Calculated properties

When CaCu2Sn2 (P4/nmm) is calculated with SevenNet-0 (machine-learned potential) (remark: without LO-TO splitting), the highest zone-center phonon frequency is 193 cm⁻¹.
When Cu3AsS4 (Pc) is calculated with DFT-PBEsol (remark: doubtful: it relaxed to a cell whose proportions differ from the given one's by over 8%), the density of states within about 0.4 eV of the Fermi level is 0.573 states/eV per atom and the energy relative to the I-42m order is 48.89 meV/atom.
When FePt3Ni4 (Immm) is calculated with PET-OMat-S (machine-learned potential) (remark: without LO-TO splitting), the highest zone-center phonon frequency is 244 cm⁻¹.
We ran SevenNet-l3i5+D3(BJ) (machine-learned potential) on TiS2O6 (P-3m1) (remark: without LO-TO splitting) and found that its highest zone-center phonon frequency is 1073 cm⁻¹.